Calculated properties

1. the aqueous oxidation of the Si-Si bond of SiF2-Si on an edge of a ten-atom cage cut from silicon and capped with H, as on a (100) face (a cluster model of silicon) by H2O2 with NH3, 3 further explicit waters, etchant at 1 mol/L, its parts already together, multistep oxidation: LC-ωPBE-D3(BJ)/SMD//B3LYP-D4 (remark: this method missed its lab check) Gibbs free energy of the reactant complex relative to the separated reactants at 25 °C 35.5 kJ mol⁻¹, G_rel of the 1st TS (Si–O formation with 2-fold H transfer, 25 °C, separated reactants as reference) 28.0 kJ mol⁻¹, free energy of the adduct intermediate relative to the isolated reactants at 25 °C -6.1 kJ mol⁻¹, G(TS2) − G(separated reactants) at 25 °C (TS2: Si–O formation, Si–Si and O–O cleavage) 21.8 kJ mol⁻¹, ΔG_PC relative to isolated reactants (T = 25 °C) -528.1 kJ mol⁻¹
2. hydrolytic cleavage of the silicon–nitrogen bond of the SiBN model compound SiF3-NHBH2 facilitated by aqueous H3PO4, 1 M etchant, 3 more waters treated explicitly, associative channel: LC-ωPBE-D3(BJ)/SMD//B3LYP-D4 (remark: this method missed its lab check) Gibbs free energy of the reactant complex relative to the separated reactants at 25 °C 26.4 kJ mol⁻¹, ΔG(INT1, adduct) at 25 °C relative to separated reactants 15.5 kJ mol⁻¹, ΔG‡(TS2, H transfer) measured from the separated reactants at 25 °C 18.7 kJ mol⁻¹, second-intermediate free energy referenced to the free reactants (adduct, 25 °C) 9.9 kJ mol⁻¹, G(TS3, H transfer) − G(isolated reactants) at 25 °C 58.9 kJ mol⁻¹, Gibbs free energy of the third intermediate (adduct) relative to the separated reactants at 25 °C 23.2 kJ mol⁻¹
3. aqueous scission of the Si-Si bond in SiH-Si by OH⁻ together with N(CH3)4⁺ at the corner of a 10-atom silicon cage terminated with H, a cluster model of Si (111), microsolvated by 3 additional H2O, c(preassociated etchant) = 1 mol/L, associative path: ωB97M-V/C-PCM//B3LYP-D4 (remark: this method missed its lab check) Gibbs free energy of the reactant complex relative to the separated reactants at 25 °C 39.4 kJ mol⁻¹, free energy of the Si–O bond-forming transition state TS1 relative to the isolated reactants at 25 °C 44.9 kJ mol⁻¹, ΔG(INT1, adduct) at 25 °C relative to separated reactants 19.1 kJ mol⁻¹, relative free energy of the bond-cleaved second intermediate bearing a new group on its center (25 °C, sum of isolated reactants set to zero) 11.0 kJ mol⁻¹, G(TS3, H transfer) − G(isolated reactants) at 25 °C 42.4 kJ mol⁻¹, ΔG_PC relative to isolated reactants (T = 25 °C) -54.0 kJ mol⁻¹
4. splitting of the silicon model compound SiH2(SiH3)-SiH3 at the Si-Si bond by the HF2⁻ anion in water, cluster-continuum, 1 added explicit waters, etchant at 1 M, addition–elimination via an adduct: LC-ωPBE-D3(BJ)/SMD//B3LYP-D4 (remark: this method missed its lab check; with so few waters the separated reactants lie too high, so the etchant seems too reactive) Gibbs free energy of the reactant complex relative to the separated reactants at 25 °C 35.1 kJ mol⁻¹, free energy of the Si–F bond-forming transition state TS1 relative to the isolated reactants at 25 °C 74.0 kJ mol⁻¹, free energy of the adduct intermediate relative to the isolated reactants at 25 °C 71.3 kJ mol⁻¹, second transition-state free energy at 25 °C for silicon–silicon bond cleavage with 2 hydrogen transfers, referenced to infinitely separated reactants 125.0 kJ mol⁻¹, ΔG_PC relative to isolated reactants (T = 25 °C) -48.9 kJ mol⁻¹
5. the aqueous cleavage of the Si-N bond of Si(NH2)2(OH)-NHSiH3 (a cluster model of silicon nitride) by water, 1 further explicit water, in pure water, associative path: DLPNO-CCSD(T)/CBS//B3LYP-D4 plus ωB97M-V/SMD solvation (remark: this method missed its lab check) Gibbs free energy of the reactant complex relative to the separated reactants at 25 °C 15.6 kJ mol⁻¹, G_rel of the 1st TS (Si–O formation with 2-fold H transfer, 25 °C, separated reactants as reference) 82.9 kJ mol⁻¹, ΔG(INT1, adduct) at 25 °C relative to separated reactants -2.9 kJ mol⁻¹, second-intermediate free energy referenced to the free reactants (adduct, 25 °C) 52.7 kJ mol⁻¹, Gibbs free energy of the third intermediate (adduct) relative to the separated reactants at 25 °C 37.3 kJ mol⁻¹, free energy of the Si–N bond-breaking transition state TS4 relative to the isolated reactants at 25 °C 41.2 kJ mol⁻¹
6. aqueous-phase scission of the molybdenum–oxygen bond in MoO2(OH)-OMoO2OH (a molecular model for MoO3) by the F⁻ ion, 1 M etchant, 4 more waters treated explicitly, bond from the metal to the incoming group forms first: LC-ωPBE-D3(BJ)/SMD//B3LYP-D4 (remark: this method missed its lab check; includes the metal's uptake of water; the metal may hold too few waters; forms with a further bridge, which can be much lower, were left out) Gibbs free energy of the reactant complex relative to the separated reactants at 25 °C -25.2 kJ mol⁻¹, relative Gibbs energy of TS1 (Mo-F bond forming and H transfer, 25 °C, separated reactants taken as zero) -16.9 kJ mol⁻¹, Gibbs energy with respect to the infinitely separated reactants of the intermediate with the bond intact and a new group other than water coordinated to the metal at 25 °C -48.9 kJ mol⁻¹, Gibbs free energy of TS2 (Mo–O bond cleavage with H transfer) relative to the separated reactants at 25 °C -8.9 kJ mol⁻¹, ΔG_PC relative to isolated reactants (T = 25 °C) -30.3 kJ mol⁻¹
7. aqueous cleavage of the Si-O bond of Si(C(CH3)3)(CH3)2-OSiH3 (a cluster model of a silylated oxide or low-k film) by F⁻, 1 M etchant, 3 more waters treated explicitly, associative channel: ωB97M-V/C-PCM//B3LYP-D4 (remark: this method missed its lab check) Gibbs free energy of the reactant complex relative to the separated reactants at 25 °C 43.0 kJ mol⁻¹, free energy of the Si–F bond-forming transition state TS1 relative to the isolated reactants at 25 °C 100.7 kJ mol⁻¹, free energy of the adduct intermediate relative to the isolated reactants at 25 °C 93.7 kJ mol⁻¹, Gibbs energy at 25 °C of the second transition state, where the silicon–oxygen bond breaks, referenced to infinitely separated reactants 104.3 kJ mol⁻¹, ΔG_PC relative to isolated reactants (T = 25 °C) 58.9 kJ mol⁻¹
8. the aqueous cleavage of the Ge-N bond of GeF3-NH2 (a cluster model of the oxidised surface of a nitride of Ge) by H3PO4, 3 further explicit waters, etchant at 1 mol/L, associative path: LC-ωPBE-D3(BJ)/SMD//B3LYP-D4 (remark: this method missed its lab check) Gibbs free energy of the reactant complex relative to the separated reactants at 25 °C 29.9 kJ mol⁻¹, ΔG(INT1, adduct) at 25 °C relative to separated reactants -48.9 kJ mol⁻¹, Gibbs free energy change ΔG on going from the separated reactants to the second TS (Ge–O bond formation) at 25 °C -32.4 kJ mol⁻¹, second-intermediate free energy referenced to the free reactants (adduct, 25 °C) -92.9 kJ mol⁻¹, ΔG of TS3 vs. separated reactants (Ge-N bond breaking, 3 H transfers, 25 °C) 0.6 kJ mol⁻¹, ΔG_PC relative to isolated reactants (T = 25 °C) -79.5 kJ mol⁻¹
9. wet-etch step in which water, helped by H2SO4, breaks the Si-O bond of Si(OH)3-OH in aqueous solution, microsolvated by 3 additional H2O, c(preassociated etchant) = 1 mol/L, associative path: PBE0-D3(BJ)/SMD//B3LYP-D4 (remark: this method missed its lab check) Gibbs free energy of the reactant complex relative to the separated reactants at 25 °C 11.1 kJ mol⁻¹, ΔG(INT1, adduct) at 25 °C relative to separated reactants 55.9 kJ mol⁻¹, second-intermediate free energy referenced to the free reactants (adduct, 25 °C) 59.2 kJ mol⁻¹, ΔG‡ for Si-O bond cleavage via TS3 measured from the separated reactants at 25 °C 65.0 kJ mol⁻¹, ΔG_PC relative to isolated reactants (T = 25 °C) 9.3 kJ mol⁻¹
10. aqueous Ta-O scission with HF as the etching species (TaO(OH)2-OTaO(OH)2 cluster for Ta2O5), 1 M etchant, 4 more waters treated explicitly, bond from the metal to the incoming group forms first: LC-ωPBE-D3(BJ)/SMD//B3LYP-D4 (remark: this method missed its lab check; includes the metal's uptake of water; the metal may hold too few waters; forms with a further bridge, which can be much lower, were left out) Gibbs free energy of the reactant complex relative to the separated reactants at 25 °C -97.1 kJ mol⁻¹, relative Gibbs energy of TS1 (Ta-F bond forming and H transfer, 25 °C, separated reactants taken as zero) -71.0 kJ mol⁻¹, Gibbs free energy of the first intermediate (bond intact, new non-water ligand on the metal) relative to the separated reactants at 25 °C -136.6 kJ mol⁻¹, ΔG(separated reactants → TS2) at 25 °C with 2 H transfers in TS2 -74.6 kJ mol⁻¹, ΔG(IM2) relative to isolated reactants (bond unbroken, new metal-bound group other than H₂O, T = 25 °C) -113.1 kJ mol⁻¹, ΔG_PC relative to isolated reactants (T = 25 °C) -105.2 kJ mol⁻¹
11. aqueous cleavage of the Sn-O bond of Sn(OH)3-OIn(OH)2(H2O) (a cluster model of an oxide of In, Ga, Zn or Sn, such as IGZO or ITO) by F⁻, 1 M etchant, 3 more waters treated explicitly, bond from the metal to the incoming group forms first: ωB97M-V/SMD//B3LYP-D4 (remark: this method missed its lab check; includes the metal's uptake of water; the metal may hold too few waters; forms with a further bridge, which can be much lower, were left out) Gibbs free energy of the reactant complex relative to the separated reactants at 25 °C -83.2 kJ mol⁻¹, free energy of the Sn–F bond-forming transition state TS1 relative to the isolated reactants at 25 °C -46.5 kJ mol⁻¹, Gibbs energy with respect to the infinitely separated reactants of the intermediate with the bond intact and a new group other than water coordinated to the metal at 25 °C -107.0 kJ mol⁻¹, ΔG_PC relative to isolated reactants (T = 25 °C) -74.3 kJ mol⁻¹
12. acid hydrolysis of the Sc–N bond in the ScN cluster model ScCl2(H2O)-NHSc(OH)2(H2O) by aqueous H3O⁺, 3 additional explicit water molecules, 1 M etchant, hydrolysis: LC-ωPBE-D3(BJ)/SMD//B3LYP-D4 (remark: this method missed its lab check; includes the metal's uptake of water; the metal may hold too few waters; forms with a further bridge, which can be much lower, were left out) Gibbs free energy of the reactant complex relative to the separated reactants at 25 °C -130.3 kJ mol⁻¹, Gibbs energy of the transition state relative to the separated reactants (Sc-N breaks and 2 H transfers, 25 °C) -64.0 kJ/mol, ΔG_PC relative to isolated reactants (T = 25 °C) -172.9 kJ mol⁻¹
13. wet-chemical scission of the gallium silicate model compound Si(OH)3–OGa(OH)2(H2O) at its Si–O linkage by F⁻ in aqueous medium, 1 M etchant, 3 more waters treated explicitly, associative channel: ωB97M-V/SMD//B3LYP-D4 (remark: this method missed its lab check; includes the metal's uptake of water; the metal may hold too few waters; forms with a further bridge, which can be much lower, were left out) Gibbs free energy of the reactant complex relative to the separated reactants at 25 °C -13.2 kJ mol⁻¹, free energy of the Si–F bond-forming transition state TS1 relative to the isolated reactants at 25 °C 47.6 kJ mol⁻¹, free energy of the adduct intermediate relative to the isolated reactants at 25 °C -1.0 kJ mol⁻¹
14. aqueous Hf-O scission with HF as the etching species (Hf(OH)3-OHf(OH)3 cluster for HfO2), without additional explicit water molecules, etchant 1 mol L⁻¹, route in which the metal binds the incoming group first: LC-ωPBE-D3(BJ)/SMD//B3LYP-D4 (remark: this method missed its lab check; includes the metal's uptake of water; the metal may hold too few waters; forms with a further bridge, which can be much lower, were left out) Gibbs free energy of the reactant complex relative to the separated reactants at 25 °C -18.2 kJ mol⁻¹, relative Gibbs energy of TS1 (Hf-F bond forming and H transfer, 25 °C, separated reactants taken as zero) -10.7 kJ mol⁻¹, Gibbs free energy of the first intermediate (bond intact, new non-water ligand on the metal) relative to the separated reactants at 25 °C -85.6 kJ mol⁻¹, ΔG‡(TS2, H transfer) measured from the separated reactants at 25 °C -21.5 kJ mol⁻¹, ΔG(IM2) relative to isolated reactants (bond unbroken, new metal-bound group other than H₂O, T = 25 °C) -70.0 kJ mol⁻¹, ΔG_PC relative to isolated reactants (T = 25 °C) -23.2 kJ mol⁻¹
15. the aqueous cleavage of the Si-O bond of Si(OH)2F-OH by HF2⁻ with NH4⁺, 3 further explicit waters, etchant at 1 mol/L, its parts already together, associative path: r²SCAN-D4/SMD//B3LYP-D4 (remark: this method missed its lab check) Gibbs free energy of the reactant complex relative to the separated reactants at 25 °C -5.6 kJ mol⁻¹, relative Gibbs energy of TS1 (Si-F bond forming and H transfer, 25 °C, separated reactants taken as zero) 24.7 kJ mol⁻¹, ΔG(INT1, adduct) at 25 °C relative to separated reactants 2.8 kJ mol⁻¹, second-intermediate free energy referenced to the free reactants (adduct, 25 °C) 12.3 kJ mol⁻¹, ΔG‡ for Si-O bond cleavage via TS3 measured from the separated reactants at 25 °C 22.5 kJ mol⁻¹, ΔG_PC relative to isolated reactants (T = 25 °C) -14.4 kJ mol⁻¹
16. aqueous Mo-O scission with HF as the etching species (MoO2(OH)-OMoO2OH cluster for MoO3), 1 M etchant, 2 more waters treated explicitly, bond from the metal to the incoming group forms first: LC-ωPBE-D3(BJ)/SMD//B3LYP-D4 (remark: this method missed its lab check; includes the metal's uptake of water; the metal may hold too few waters; forms with a further bridge, which can be much lower, were left out) Gibbs free energy of the reactant complex relative to the separated reactants at 25 °C 10.4 kJ mol⁻¹, relative Gibbs energy of TS1 (Mo-F bond forming and H transfer, 25 °C, separated reactants taken as zero) 31.8 kJ mol⁻¹, Gibbs energy with respect to the infinitely separated reactants of the intermediate with the bond intact and a new group other than water coordinated to the metal at 25 °C -19.9 kJ mol⁻¹, Gibbs free energy of TS2 (Mo–O bond cleavage with H transfer) relative to the separated reactants at 25 °C 26.3 kJ mol⁻¹, ΔG_PC relative to isolated reactants (T = 25 °C) 8.8 kJ mol⁻¹
17. acid hydrolysis of the Ge–O bond in the GeO2 cluster model Ge(OGeH3)2(OH)-OGeH3 by aqueous H3O⁺, 1 M etchant, 3 more waters treated explicitly, associative channel: ωB97M-V/C-PCM//B3LYP-D4 (remark: this method missed its lab check; probably too high, as the hydronium must stay beside the bond) Gibbs free energy of the reactant complex relative to the separated reactants at 25 °C 37.9 kJ mol⁻¹, relative Gibbs energy of TS1 (Ge-O bond forming and H transfer, 25 °C, separated reactants taken as zero) 37.0 kJ mol⁻¹, ΔG(INT1, adduct) at 25 °C relative to separated reactants 33.8 kJ mol⁻¹, second-intermediate free energy referenced to the free reactants (adduct, 25 °C) 40.5 kJ mol⁻¹, Gibbs free energy of the third intermediate (adduct) relative to the separated reactants at 25 °C 52.1 kJ mol⁻¹, relative Gibbs energy of intermediate 4 (adduct, 25 °C, separated reactants taken as zero) 45.2 kJ mol⁻¹
18. aqueous cleavage of the Si-O bond of Si(OSiH3)2(O⁻)-OSiH3 (a cluster model of SiO2 in an alkali) by water (helped by H3PO4), 1 M etchant, 3 more waters treated explicitly, associative channel: r²SCAN-D4/SMD//B3LYP-D4 (remark: this method missed its lab check) Gibbs free energy of the reactant complex relative to the separated reactants at 25 °C -52.5 kJ mol⁻¹, ΔG(INT1, adduct) at 25 °C relative to separated reactants -1.1 kJ mol⁻¹, ΔG‡(TS2, H transfer) measured from the separated reactants at 25 °C -6.3 kJ mol⁻¹, second-intermediate free energy referenced to the free reactants (adduct, 25 °C) -10.0 kJ mol⁻¹, Gibbs free energy of the third intermediate (adduct) relative to the separated reactants at 25 °C -2.6 kJ mol⁻¹, free energy of the Si–O bond-breaking transition state TS4 relative to the isolated reactants at 25 °C 1.8 kJ mol⁻¹
19. reaction of the OH⁻ anion with Si(OH)F2–OSiH3 (model compound for SiO2) that cleaves the Si–O linkage in water, cluster-continuum, 1 added explicit waters, etchant at 1 M, addition–elimination via an adduct: DLPNO-CCSD(T)/CBS//B3LYP-D4 plus ωB97M-V/SMD solvation (remark: this method missed its lab check; with so few waters the separated reactants lie too high, so the etchant seems too reactive) Gibbs free energy of the reactant complex relative to the separated reactants at 25 °C -64.3 kJ mol⁻¹, G_rel of the 1st TS (Si–O formation with 2-fold H transfer, 25 °C, separated reactants as reference) 4.2 kJ mol⁻¹, free energy of the adduct intermediate relative to the isolated reactants at 25 °C -83.2 kJ mol⁻¹, Gibbs free energy of TS2 (Si–O bond cleavage with H transfer) relative to the separated reactants at 25 °C -19.1 kJ mol⁻¹, ΔG_PC relative to isolated reactants (T = 25 °C) -71.7 kJ mol⁻¹
20. scission of the Si-N bond of Si(OH)3-NH2 (a Si3N4 model cluster) by OH⁻ in aqueous solution, 1 M etchant, 2 more waters treated explicitly, associative channel: PBE0-D3(BJ)/SMD//B3LYP-D4 (remark: this method missed its lab check) Gibbs free energy of the reactant complex relative to the separated reactants at 25 °C -9.2 kJ mol⁻¹, free energy of the Si–O bond-forming transition state TS1 relative to the isolated reactants at 25 °C 42.1 kJ mol⁻¹, ΔG(INT1, adduct) at 25 °C relative to separated reactants 12.3 kJ mol⁻¹, ΔG‡(TS2, H transfer) measured from the separated reactants at 25 °C 21.0 kJ mol⁻¹, second-intermediate free energy referenced to the free reactants (adduct, 25 °C) 0.6 kJ mol⁻¹, G(TS3, H transfer) − G(isolated reactants) at 25 °C 3.3 kJ mol⁻¹
21. aqueous reaction in which HO2⁻, keeping its O-O bond, cleaves the Ti-N bond of TiF3-NH2, modelling the oxidized surface of a nitride of Ti, 1 M etchant, 3 more waters treated explicitly, bond from the metal to the incoming group forms first: ωB97M-V/C-PCM//B3LYP-D4 (remark: this method missed its lab check; includes the metal's uptake of water; the metal may hold too few waters) Gibbs free energy of the reactant complex relative to the separated reactants at 25 °C -160.3 kJ mol⁻¹, free energy of the Ti–O bond-forming transition state TS1 relative to the isolated reactants at 25 °C -131.3 kJ mol⁻¹, Gibbs energy with respect to the infinitely separated reactants of the intermediate with the bond intact and a new group other than water coordinated to the metal at 25 °C -151.6 kJ mol⁻¹, Gibbs energy at 25 °C of the second transition state, where the titanium–nitrogen bond breaks, referenced to infinitely separated reactants -128.4 kJ mol⁻¹, ΔG_PC relative to isolated reactants (T = 25 °C) -185.6 kJ mol⁻¹
22. wet-chemical Si-Ge bond oxidation in SiGe (SiH(OH)2-GeH3 cluster) by aqueous H2O2 containing HCl, 3 more explicit waters, c(etchant) = 1 mol/L, etchant preassembled, oxidation in multiple steps: r²SCAN-D4/SMD//B3LYP-D4 (remark: this method missed its lab check) Gibbs free energy of the reactant complex relative to the separated reactants at 25 °C 12.2 kJ mol⁻¹, relative Gibbs energy of TS1 (Si-O bond forming and H transfer, 25 °C, separated reactants taken as zero) 43.2 kJ mol⁻¹, ΔG(INT1, adduct) at 25 °C relative to separated reactants 46.4 kJ mol⁻¹, ΔG‡(TS2, H transfer) measured from the separated reactants at 25 °C 43.6 kJ mol⁻¹, second-intermediate free energy referenced to the free reactants (adduct, 25 °C) 44.2 kJ mol⁻¹, Gibbs energy of the third transition state relative to the separated reactants (Ge-O forming, Si-Ge breaking, O-O breaking and H transfer, 25 °C) 43.9 kJ mol⁻¹
23. reaction Sn(CH3)2(OH)-OSn(OH)2CH3 + HCl (aqueous Sn–O cleavage, tin-oxo resist cluster model), 1 M pre-complexed etchant, +3 explicit H2O, new metal-ligand bond forms first: PBE0-D3(BJ)/SMD//B3LYP-D4 (remark: this method missed its lab check; includes the metal's uptake of water; the metal may hold too few waters; forms with a further bridge, which can be much lower, were left out) Gibbs free energy of the reactant complex relative to the separated reactants at 25 °C -42.0 kJ mol⁻¹, Gibbs energy with respect to the infinitely separated reactants of the intermediate with the bond intact and a new group other than water coordinated to the metal at 25 °C -44.8 kJ mol⁻¹, ΔG_PC relative to isolated reactants (T = 25 °C) -43.7 kJ mol⁻¹
24. the aqueous cleavage of the Si-O bond of Si(OH)3-OSi(NH2)3 (a cluster model of silicon oxynitride) by acid hydrolysis with H3O⁺, 3 further explicit waters, etchant at 1 mol/L, associative path: LC-ωPBE-D3(BJ)/SMD//B3LYP-D4 (remark: this method missed its lab check) Gibbs free energy of the reactant complex relative to the separated reactants at 25 °C -22.5 kJ mol⁻¹, G_rel of the 1st TS (Si–O formation with 2-fold H transfer, 25 °C, separated reactants as reference) 47.2 kJ mol⁻¹, free energy of the adduct intermediate relative to the isolated reactants at 25 °C 29.2 kJ mol⁻¹, Gibbs energy at 25 °C of the second transition state, where the silicon–oxygen bond breaks, referenced to infinitely separated reactants 75.8 kJ mol⁻¹, ΔG_PC relative to isolated reactants (T = 25 °C) -1.9 kJ mol⁻¹